[r2SCAN] Ba3H5Cl [Cmcm, orthorhombic]: cell volume per atom = 21.0 Å3/atom